First-principles data

At the GGA-PBEsol level, a kink in a ledge lying along [011] on the (100) surface plane of Al (aluminum) (Fm$\bar{3}$m, no. 225) (unreconstructed, from the vicinal (11 -2 1) surface with kinks 8.5 Å apart and terraces 10.4 Å wide) (remark: the same calculation in r2SCAN+rVV10 missed its lab check; not converged with the slab's thickness or the k-mesh) shows a kink energy of 126 meV, an estimated mean separation of thermally excited kinks (25 °C, independent-kink approximation) of 20 nm, an estimated mean separation of thermally excited kinks (200 °C, independent-kink approximation) of 3.4 nm and an estimated mean separation of thermally excited kinks (400 °C, independent-kink approximation) of 1.5 nm.